Simulation summary

formula & symmetry & system & functional & remark & E_f [eV] \\
\hline
Mg₂STe & R3m & neutral S self-interstitial, 64-atom supercell, referenced to the pure elements & DFT-HSE06 & doubtful: it includes the strain energy of another functional's geometry & 0.51 \\
Sc₄InN₃ & P6₃/mmc & neutral Sc-on-In antisite, 48-atom supercell, referenced to the pure elements & DFT-r2SCAN & - & 1.68 \\
YPd₄Sb₂ & P4₂/mnm & neutral Y-on-Sb antisite, 28-atom supercell, referenced to the pure elements & PET-OMAD-S (machine-learned potential) & - & 0.45 \\
RbLaSiC4N8 & I-4 & neutral N vacancy (2-fold site), 30-atom cell, from the pure elements & DFT (LDA) & doubtful: it includes the strain energy of another functional's geometry & 4.01 \\
Pb₃Sn₃SeTe₅ & P2/m & neutral Pb vacancy (next to 2 Se and 4 Te), 24-atom supercell, referenced to the pure elements & LDA+SOC & doubtful: it includes the strain energy of another functional's geometry & 1.44 \\
TiNbW₂N₄ & Amm2 & neutral W vacancy (site 1 of 2), 24-atom supercell, referenced to the pure elements & DFT-PBEsol & - & 1.70 \\
NaBa₂Ta₃O₉ & P3̄m1 & neutral B at an interstitial site, 30-atom supercell, referenced to the pure elements & DFT-PBEsol & - & 4.00 \\
LaY₄Se₅ & R3̄m & neutral Se vacancy (site 2 of 3), 30-atom supercell, referenced to the pure elements & PET-OMat-S (machine-learned potential) & - & 3.82 \\